Formula & Space group & System & Functional & Result \\
\hline
Sc$_3$Ni$_2$Ga (110) surface & #123 & 6.7 Å film & PBEsol & density of states within about 0.2 eV of the Fermi energy 0.722 states/eV per atom \\
Ca4SnP & P4/mmm & (101) surface, 8.2 Å film & LDA & density of states within about 0.2 eV of the Fermi energy 0.403 states/eV per atom \\
ZrNb$_2$N (100) surface & #129 & 9.8 Å film & LDA & density of states within about 0.2 eV of the Fermi energy 0.904 states/eV per atom \\
CaMg2Ir & Cmcm & (001) surface, 12.0 Å film & r2SCAN+SOC & density of states within about 0.2 eV of the Fermi energy 0.372 states/eV per atom \\
La$_2$SbSe & #166 & - & TM & density of states within about 0.2 eV of the Fermi energy 0.436 states/eV per atom; average electron speed at the Fermi level 5.707 10⁵ m/s \\
La$_3$Ga$_2$Ge$_4$ & - & film, in (001) orientation,, about 8 Å thick (on the ordered crystal's own axes) & GAM & density of states within about 0.2 eV of the Fermi energy 0.526 states/eV per atom \\
VTc (110) surface & #221 & 10.6 Å film & LDA & density of states within about 0.2 eV of the Fermi energy 0.785 states/eV per atom \\
Nb$_4$GaC$_2$P (11-20) surface & #187 & 6.4 Å film & r2SCAN & density of states within about 0.2 eV of the Fermi energy 0.608 states/eV per atom \\
Co$_6$BSn$_2$ (111) surface & #225 & 17.2 Å film & PBEsol & density of states within about 0.2 eV of the Fermi energy 1.162 states/eV per atom; near-E$_F$ spin polarization -38.54 %; largest atomic spin magnetic moment 0.884 μ_B \\
HfZrMoZn (110) surface & #99 & 11.9 Å film & HSE12+SOC & density of states within about 0.2 eV of the Fermi energy 0.659 states/eV per atom \\
Ag2AsS3 & Imm2 & (010) surface, 5.7 Å film & HSE06 & density of states within about 0.2 eV of the Fermi energy 0.070 states/eV per atom \\
CaScNi$_2$Al$_4$ (010) surface & #38 & 4.0 Å film & HISS & density of states within about 0.2 eV of the Fermi energy 0.529 states/eV per atom \\
Au$_2$Ag$_7$Ga$_2$ (110) surface & #12 & 4.6 Å film & r2SCAN & density of states within about 0.2 eV of the Fermi energy 0.332 states/eV per atom \\
La$_6$In$_2$Sb & - & film, in (10-10) orientation,, about 8 Å thick (on the ordered crystal's own axes), with Al for the outermost In & AM05 & density of states within about 0.2 eV of the Fermi energy 1.583 states/eV per atom \\
Mg$_2$NiAg (110) surface & #225 & 11.1 Å film & LDA & density of states within about 0.2 eV of the Fermi energy 0.445 states/eV per atom \\
CaIr$_2$B$_2$ (010) surface & #70 & 9.2 Å film & PBEsol & density of states within about 0.2 eV of the Fermi energy 0.404 states/eV per atom \\